Calculated properties

Sr3AlGe3 (C2/m) was studied in r2SCAN, where its minimum Al–Ge interatomic distance equals 2.57 Å, its first-neighbor distance r(Ge–Ge) equals 2.64 Å and its minimum Sr–Ge interatomic distance equals 3.04 Å.
BaAsH (P2_1/m) was studied in r²SCAN+rVV10 shifted to the HSE06 gap, where its theoretical E_onset − Eg equals 0.54 eV, its direct-transition absorption onset at α = 10 × 10⁴ cm⁻¹ equals 2.00 eV, its direct contribution to the absorption coefficient at 589 nm equals 11 per μm and its maximum theoretical PV efficiency for a 0.5-micrometer-thick absorber (direct absorption only) equals 18.8 %.